Calculated properties

| Formula | Case | Theory | Remark | Fermi level position above the Si0.25Ge0.75 VBM where the stable charge state changes between +1 and 0 [eV] |
|---|---|---|---|---|
| O vacancy near the interface of SiO2 on strain-relaxed Si0.25Ge0.75(001) | 1.5 Å into the amorphous SiO2 from interface 1, at a site bonded to 2 Si | r2SCAN meta-GGA | one site in one model; one charge is only metastable; the same calculation in HSE06 missed its lab check | -2.03 |